TASK run on interstitial H near the a-SiO2/a-InGaZnO4 interface, depth of 0.6 Å in amorphous SiO2 from interface 2, 1 O neighbor(s) in charge state +1, 1 In and 1 Zn neighbor(s) in charge state -1 (remark: one site in one model; shallow levels aren't counted) finished: stable charge across the gap of amorphous InGaZnO4 = 1 e